Calculated properties

- monoclinic hafnium dioxide (space group P2₁/c, No. 14), Hfᵢ center, charge +1, spin 1/2, about C1 symmetry, nucleus: Hf with 7 O at 2.11 to 2.47 Å and 2 Hf at 2.56 to 2.72 Å, part of the defect and with the most spin: r2SCAN on HSE06 geometries (remark: hardly checked against measurements for such a metal; the orbital term is left out, and may be large; the isotropic part lacks core polarization) Hf-177 isotropic HFCC 169 MHz, axial part (A∥ − A_iso)/2 of the ¹⁷⁷Hf hyperfine tensor 14.7 MHz